Simulation summary

## orthorhombic FeN2 [Pnnm]
PBEsol+SOC results
average DOS within approximately ±0.2 eV of the Fermi level: 0.786 states/eV per atom
max. atomic spin moment m_s: 0.072 μB
maximum magnitude of the site-projected orbital moment: 0.003 μB

## La3YO [Pm-3m], at 1.5 GPa
AM05+SOC results
average DOS within approximately ±0.2 eV of the Fermi level: 0.865 states/eV per atom